Calculated properties

(0001)-oriented rhombohedral AcSBr surface (space group R-3m); r²SCAN+rVV10; surface energy γ 0.09 J/m^2
α-Ta5Si3 (space group I4/mcm), (101) surface; r²SCAN+rVV10; surface energy γ 2.63 J/m^2
Sm3Ni2RuAl3 (space group P-62m), (11-20) surface, no spin; r²SCAN; surface energy γ 1.34 J/m^2
(010)-oriented orthorhombic Ba3Al2Ge2 surface (space group Immm); r²SCAN+rVV10; surface energy γ 0.41 J/m^2
(0001)-oriented trigonal RbAu5Sn4 surface (space group P-3m1); GGA-PBE; surface energy γ 0.30 J/m^2
(001)-oriented tetragonal YTa5Ru4 surface (space group P4/mmm), a different cut; r²SCAN; surface energy γ 1.91 J/m^2
Th2Sn (space group P63/mmc), (10-10) surface; GGA-PBE; surface energy γ 1.18 J/m^2
(0001)-oriented rhombohedral Rb2Pt3Tl5 surface (space group R-3m); r²SCAN; surface energy γ 0.09 J/m^2